Simulation summary

tetragonal silicon disulfide (space group I-42d), point defect Au_{Si}, 1-in-8 replacement; r²SCAN; a-axis lattice constant: 5.757 Å; unit-cell edge length c: 8.271 Å; ⟨dNN⟩ (dopant site, 4-fold coordination): 2.352 Å; atomic volume change ΔΩ/Ω0: 2.511 %
BPt2Sr (space group P3212), point defect N_{B}, 1-in-9 replacement; r²SCAN; substitution energy: 1.6 eV